Within LDA, titanium aluminide (TiAl) (P6̄m2, no. 187) is found to have a volume of 15.8 A^3/atom.